DFT results

1. CHC(O)CHC(O)O adsorbed on Pt(111): r²SCAN+rVV10//rev-vdW-DF2 (remark: the same calculation in rev-vdW-DF2 missed its lab check) formation energy (gas-phase references: CH$_4$, H$_2$O, H$_2$) 6.78 eV
2. α-cristobalite SiO2(101) with 4.9 single silanols per nm², band of the antisymmetric deformation of CH3 bonded to Al (4 modes per cell) at the reacting site after the step O-SiMe3* + AlMe3 → O-AlMe2* + SiMe4 (earlier: SiMe3(NMe2) binds at O-H and loses NMe2 as HNMe2), 1.6 nm² cell: rev-vdW-DF2 (remark: not checked against measurements; the product may have lower forms) IR intensity per cell with the field normal to the surface 2.3 km/mol
3. β-ZrF$_4$ (100) surface, reaction Zr* + 4 F* + 2 CH3CN(g) → Zr vacancy + ZrF4(CH3CN)2(g) at a top Zr atom (originally bonded to 6 F), 1.54 nm² supercell: r²SCAN+rVV10 (remark: not checked against measurements) overall reaction energy, normalized per atom removed 2.14 eV
4. B1 MgO, N–N complex (N$_{O}$–N$_{O}$), charge -1, spin 1/2, about D2h symmetry, nucleus: Mg with 5 O at 2.11 to 2.13 Å and 1 N at 2.12 Å, 2.12 Å from the atom with the most spin, mean of 4 alike: PBEsol on HSE06 geometries (remark: the isotropic part lacks core polarization) isotropic hyperfine constant a(²⁵Mg) -3.25 MHz, axial component b of the ²⁵Mg hyperfine tensor (A$_∥$ = A$_{iso}$ + 2b) -0.78 MHz
5. monoclinic HfO$_2$ (P2$_1$/c, monoclinic), vacancy–W complex (V$_{Hf}$–W$_{Hf}$), net spin moment: 0 μB for charge -2, 1 μB for charge -3: DFT-r2SCAN (remark: such values missed their lab check) reorganization energy in charge state -2, from the optimized geometry of charge state -3 0.90 eV, Huang–Rhys factor in charge state -2, starting from the geometry of charge state -3 19, effective vibrational quantum ħΩ at charge -2 along the generalized coordinate Q between charge states -2 and -3 40 meV, reorganization energy in charge state -3, from the optimized geometry of charge state -2 0.87 eV, Huang–Rhys factor in charge state -3, starting from the geometry of charge state -2 18, effective vibrational quantum ħΩ at charge -3 along the generalized coordinate Q between charge states -2 and -3 39 meV
6. clean NiSi(010) surface (indexed in Pnma with b as the shortest axis), N atom (bonded to 2 C and Si) of intact adsorbed SiH2(NEt2)2, adsorbate coverage of 0.44 per nm²: r²SCAN on r²SCAN+rVV10 geometries (remark: the thin slab distorts; the surface is metastable, as it has a lower form) N Bader charge (ground state) -1.58 e, Q$_{Bader}$ of N (final state, incl. core-hole charge) -1.34 e, increase in the adsorbate's Bader electron population with the core hole (an overestimate of the charge transfer) 0.51
7. added sulfur atom in amorphous Ti$_{35}$Al$_{15}$N$_{50}$, averaged over cells, tunneling neglected: r²SCAN + harmonic transition-state theory (remark: not checked against measurements; a site's energy may be too low, if the glass itself settled; the glass itself settled at a saddle, which makes this unsure; a most stable site has a host atom moved to another place, and a lower one may have been missed; an unconverged hop may be higher; the glass itself settled at a site, which makes this unsure; one hop may have a higher saddle; mostly host atoms move at a saddle, so the prefactor is poor; for H in metallic glasses such barriers are mostly above the measured ones; a learned potential made the glass; may be off by several orders of magnitude) log10 of the diffusion coefficient in m²/s at 25 °C -84.5, log10 of the diffusion coefficient in m²/s at 100 °C -68.9, log10 of the diffusion coefficient in m²/s at 400 °C -41.2
8. hexagonal La$_2$O$_3$, vacancy–Si complex (V$_{O}$–Si$_{La}$), charge +3, at a 4-fold site of O, 6-fold site of O and a 4-fold site of O, C1 symmetry, local vibrational mode: the 3rd highest of 4, mainly a stretch of O-Si: DFT-r2SCAN fraction of the mode's kinetic energy on one O atom 1.68 Å from the defect Si atom 0.59, fractional contribution of the defect's silicon atom to the kinetic energy of the mode 0.15, fraction of the mode's kinetic energy on one O atom 1.67 Å from the defect Si atom 0.12, kinetic energy distribution (KED) fraction for the more strongly contributing of 2 O atoms located 1.66 Å from the defect Si 0.10, fraction of the mode's kinetic energy on an O atom 1.66 Å from the defect's Si (smaller fraction of 2 such atoms) 0.03
9. an N vacancy near the interface of Si3N4 on the polar faces of GaN, 1.8 Å into the amorphous Si3N4 from interface 2, the N face, (000-1), of GaN against Si3N4, at a site bonded to 3 Si: HISS (remark: one site in one model; the same calculation in HSE06 missed its lab check) thermodynamic charge transition level ε(+3/+2) referenced to the GaN valence band maximum 1.32 eV, thermodynamic charge transition level ε(+2/+1) referenced to the GaN valence band maximum 2.12 eV, thermodynamic charge transition level ε(+1/-1) referenced to the GaN valence band maximum 2.63 eV
10. a-In–Ga–Zn–O with cation ratio In:Ga:Zn = 1:2:1, 99 O atoms, defect-free, melt-quenched sample 5: LAK on r²SCAN geometries (remark: such values missed their lab check; a learned potential made the glass) mean absolute ¹⁷O NQCC (C_Q) over all O nuclei 3.84 MHz, ⟨abs(C_Q)⟩ of ¹⁷O over the 65 sites with 3 metal–O bonds each 4.56 MHz, ⟨abs(C_Q)⟩ of ¹⁷O over the 33 sites with 4 metal–O bonds each 2.40 MHz
11. clean Si$_{0.5}$Ge$_{0.5}$(100)-p(2×2) with buckled dimers, O atom (in OH; bonded to H, and to Si and Ge of the surface) of reacted H2O2 (split into OH (on Ge and Si) and OH (on Si)), adsorbate coverage of 0.82 per nm²: HSE06 ΔSCF on r²SCAN+rVV10 geometries (remark: not checked against measurements; one random arrangement of the alloy; other products may be lower) O 1s core-level shift (CLS) referenced to the O with H and O as bonded neighbors in isolated gas-phase H$_2$O$_2$ -2.88 eV
12. W (Im$\bar{3}$m, cubic), ordered alloy with arsenic at a site fraction x = 1/16 on the tungsten sublattice, charge-neutral W$_{15}$As cell with Pm-3m symmetry, uniaxial tensile loading along [100], all other stress components relaxed to zero: DFT-r2SCAN Cauchy stress at 1% tensile strain 3.46 GPa, Cauchy stress at 2.5% tensile strain 8.17 GPa, Cauchy stress at 5% tensile strain 14.7 GPa, Cauchy stress at 7.5% tensile strain 19.6 GPa, Cauchy stress at 10% tensile strain 23.1 GPa, Cauchy stress at 12.5% tensile strain 25.1 GPa